First-principles data

compound; space group; system; method; remark; calculated direct band gap [eV]
SnSiO4; -; (100) film, thickness ≈ 9 Å, indices referred to the ordered cell, Se substituted for the outermost O; HSE06@PBE; -; 0.912
α-LiAlO2; R-3m; (11-20) surface, 5.6 Å film; DFT (PBE); -; 3.487
GST-124 (GeSb2Te4); No. 160; sheet, 1-layer; HSE03; doubtful: the step to a band edge, which was taken from another method's bands, may not hold here; 0.649
(100) SiHfO4 surface; No. 125; d_slab = 5.0 Å; HSE06@PBE; -; 6.500